r2SCAN+rVV10 predicts that GaHg2AgTe4 [No. 121] has a ρ_calc of 6.96 g/cc, a formation energy ΔEcp relative to the most competing phases of 2 meV per atom and a cohesive energy of 2.42 eV/atom.